Computed values

formula & space group & functional & remark & energy relative to the Fd-3m structure [meV/atom] \\
\hline
HfS2 & Pa-3 & r2SCAN meta-GGA & doubtful: it includes the strain energy of another functional's geometry & 269.8 \\